Computed values

Q: What does PBEsol ΔSCF on r²SCAN+rVV10 geometries give for an F atom (bonded to Mo, and to Hf of the surface; one of 3 alike) of intact adsorbed MoF6 on monoclinic HfO$_{2}$($\bar{1}$11) hydroxylated to 2.3 bridged and 2.3 terminal OH groups/nm² (coverage 0.76 per nm²) (remark: not checked against measurements; partly dissociated, with a bond stretched by over 18%)?
A: The F 1s binding energy shift relative to F bonded to Mo in gas-phase MoF$_{6}$ is -3.11 eV.

Q: What does r2SCAN give for heavily doped InP (F-43m) with 1.56% substitution of In by Mg ([Mg] = 3.1×10²⁰ cm⁻³) (periodic array of neutral dopants, at the undoped r2SCAN+rVV10 lattice, no spin-orbit coupling) (remark: the same calculation in HSE06 missed its lab check)?
A: The upward shift of the absorption onset energy is 0.229 eV, the optical effective mass of the valence-band holes is 0.510 mₑ and the bare free-carrier plasmon energy is 0.911 eV.

Q: What does harmonic transition-state theory on optB88-vdW//rev-vdW-DF2 give for Ni(acac)2(ad) + O(ad) → Ni(CH$_{3}$C(O)CHC(CH$_{2}$)O)(acac)(ad) + OH(ad) on the (111) face of nickel (acac: acetylacetonate) (remark: the same calculation in rev-vdW-DF2 missed its lab check on barriers; the barrier may be too low, as DFT didn't follow the whole path)?
A: The log₁₀(k$_{1}$/s⁻¹), forward step, per site with θ = 1 for each adsorbed reactant, T = 200 °C is 6.2, the log₁₀(k$_{1}$/s⁻¹), forward step, per site with θ = 1 for each adsorbed reactant, T = 300 °C is 7.5, the log₁₀(k$_{1}$/s⁻¹), forward step, per site with θ = 1 for each adsorbed reactant, T = 400 °C is 8.4 and the lg(k$_{rev}$/s⁻¹) at 300 °C, site-normalised, unit coverages is 5.8.

Task: estimate the r2SCAN result for an O atom (bonded to 2 Ga and 1 Zn; 3.24 Å from the defect) at interstitial H (charge +1; as a hydroxyl; nearest metals Ga at 2.3 Å, Zn at 2.6 Å, Ga at 2.7 Å, Zn at 2.9 Å and Zn at 3.1 Å) in a-GaZnO (Ga:Zn = 1:5) (remark: not checked against measurements; a learned potential made the glass; without the cell's charged background, about 0.2 eV higher per unit of positive charge; with the core hole its sign may differ).
Answer: O 1s BE shift (initial state only) vs. mean O BE of the defect-free film 0.22 eV and change in the atom's initial-state O 1s binding energy on introducing the defect 0.02 eV

Task: estimate the transition-state theory on RPBE with r²SCAN+rVV10's prefactor result for a single Au adatom on Cu(100) (remark: the same calculation in r2SCAN+rVV10 missed its lab check on barriers; the prefactor is assumed, and may be tenfold off).
Answer: Γ$_{ex}$ per path for adatom exchange with a surface atom at 25 °C 0.015 s⁻¹, Γ$_{ex}$ per path for adatom exchange with a surface atom at 100 °C 10 s⁻¹, Γ$_{ex}$ per path for adatom exchange with a surface atom at 250 °C 18000 s⁻¹ and Γ$_{ex}$ per path for adatom exchange with a surface atom at 400 °C 1.1e+06 s⁻¹

Q: What does rev-vdW-DF2//r²SCAN+rVV10 give for SiBr$_{4}$ on Si(100)(2×1) with a single OH and a single H on each dimer, the OH groups aligned on one side of the row (coverage 0.85 per nm², intact) (remark: not checked against measurements)?
A: The adsorbate binding energy E$_{b}$ (more negative = stronger binding) is -0.44 eV.

Q: What does HSE06 ΔSCF on r²SCAN geometries give for a $\mathrm{Rh_{Ga}}$ center in beta-Ga$_{2}$O$_{3}$ [C2/m, no. 12] (charge 0, on the Ga site with 6 O at 1.94 to 2.07 Å, atom: O with 3 Ga at 1.87 to 2.08 Å and 1 Rh at 2.02 Å, 2.0 Å from the defect) (remark: such values missed their lab check)?
A: The O 1s XPS chemical shift vs. the equivalent site in the defect-free crystal is 0.15 eV and the O 1s binding energy minus its site-averaged value in the defect-free lattice is 0.25 eV.

Q: What does transition-state theory on ωB97M-V//r²SCAN+rVV10 give for the reaction [C11H19O2]* + HfCp(NMe2)3 → NMe2* + [C11H19O2]Hf(C5H5)(NMe2)2 (HfCp(NMe2)3 = (cyclopentadienyl)tris(dimethylamido)hafnium) at a full inhibitor layer of 2,2,6,6-tetramethyl-3,5-heptanedione (enol) (bound by Hthd + NH2* → C11H19O2* + NH3; 1.7 per nm²), less one molecule per cell, on a-Si$_{3}$N$_{4}$ with an areal density of 4.3 per nm² for NH$_{2}$ and 4.3 per nm² for NH (1.16 nm² cell, gas at 10 Pa) (remark: not checked against measurements; from a constrained structure, not a true saddle; its edge-sharing tetrahedra may be unusually reactive; one patch of a glass that a learned potential made; the final products' energy is unknown; the reference layer relaxed to a lower form; the slab has a lower form; with estimated vibrations)?
A: The log10 of the net rate per site in s⁻¹ at 150 °C, ignoring competing reactions is -56.1, the log10 of the net rate per site in s⁻¹ at 250 °C, ignoring competing reactions is -46.3 and the log10 of the net rate per site in s⁻¹ at 350 °C, ignoring competing reactions is -39.7.

Task: estimate the PBEsol result for the Σ13 (320)[001] symmetric tilt grain boundary in rutile SnO2 (remark: from thin grains and few k-points, so it can be tenths of an eV off; may depend on the cell's size).
Answer: E$_{HO}$ − E$_{VBM}$(bulk) -0.07 eV and energy of the lowest empty state relative to the bulk conduction-band edge -0.17 eV

Q: What does LAK on r²SCAN geometries give for an O atom (neighbours Ga at 1.85 Å (which has 4 O), Ga at 1.85 Å (4 O), Zn at 2.01 Å (3 O); 2.92 Å from the defect) at interstitial H (charge -1; as H on metal; nearest metals Zn at 1.7 Å, In at 2.2 Å, In at 2.2 Å, Ga at 2.9 Å and In at 3.3 Å) in amorphous InGaZnO$_{4}$ with a low mass density of 4.75 g cm⁻³ (remark: such values missed their lab check; a learned potential made the glass; usually not the lowest form at this charge; includes a lasting rearrangement of the glass; the sign means little, as η is near 1)?
A: The C_Q(¹⁷O) is 4.03 MHz and the EFG asymmetry parameter η is 0.99.

Task: estimate the r2SCAN result for the rock-salt ZrN(001) / bcc W(110) junction (listed from the bottom up, matched at 4:6 surface cells, strained by up to 1.8%, each crystal's close-packed rows turned from the last one's by 11°) (remark: this method missed its lab check; an idealized interface).
Answer: work of adhesion between ZrN (bottom) and W (top) 2.58 J/m2

Task: estimate the a mean-field microkinetic model on optB88-vdW//rev-vdW-DF2 (worse than guessing on published processes) result for thermal ALD of Al3Sc on Al/Sc-terminated Al3Sc(111) from ScCp2Cl, then Al(CH3)2Cl, then H2 (doses: 10 Pa for 2 s then 100 Pa for 10 s then 100 Pa for 10 s, with 5 s purges) (remark: this model missed its lab check; the model has no sink for the precursor's carbon, so any that stays limits growth; saturation is unsure, as dense layers rebuild the surface; no growth of Al3Sc, with solid C favoured; that may be false, as this functional puts deposition too far uphill).
Answer: net growth per cycle (GPC) of Al at 200 °C 0.00 atoms/nm², net growth per cycle (GPC) of Sc at 200 °C 0.00 atoms/nm², net growth per cycle (GPC) of Al at 300 °C 0.00 atoms/nm², net growth per cycle (GPC) of Sc at 300 °C 0.00 atoms/nm², net growth per cycle (GPC) of Al at 400 °C 0.31 atoms/nm² and net growth per cycle (GPC) of Sc at 400 °C 0.088 atoms/nm²

Q: What does RPBE give for pseudomorphic Ru on Pd(111) (remark: the same calculation in r2SCAN+rVV10 missed its lab check on wetting; the slab's magnetism may be an artefact)?
A: The wetting energy per atom for monolayer 1 (relative to unstrained bulk metal, negative if wetting is favorable) is 0.97 eV, the formation energy of the first monolayer per unit area, from the bulk metal and the bare substrate is 2.26 J/m2, the average energy per atom to desorb the whole first monolayer as free atoms is 5.01 eV and the subsurface burial energy of the first monolayer, per atom (negative if burial is favored) is -0.59 eV.

Q: What does scalar-relativistic LDA give for an isolated pair of neutral O and Ar atoms (lowest electronic state found, relative to the separate atoms) (remark: not checked against measurements)?
A: The two-body interaction energy at 0.35 Å separation is 951.0 eV, the two-body interaction energy at 0.4 Å separation is 687.3 eV, the two-body interaction energy at 0.45 Å separation is 515.1 eV, the two-body interaction energy at 0.5 Å separation is 395.4 eV, the two-body interaction energy at 0.6 Å separation is 230.7 eV and the two-body interaction energy at 0.7 Å separation is 128.9 eV.

Q: What does optB88-vdW on rev-vdW-DF2 geometries give for an ordered monolayer of the thiol C4H10S (R-SH → RS* + ½ H2, R = butyl) on bare Ag(111) (3.97 molecules per nm², 2 per cell) (remark: not checked against measurements; without the metal adatoms that real thiolates bind)?
A: The reaction energy per molecule relative to the uncoated surface and gas-phase molecules (negative = favorable) is -1.11 eV.

Task: estimate the RPBE + transition-state theory with r²SCAN vibrations result for Rh vacancy in Rh [Fm-3m] (remark: the same calculation in r2SCAN missed its lab check on diffusion in compounds, but not in pure metals).
Answer: base-10 logarithm of the defect diffusivity in cm²/s at 300 °C -16.1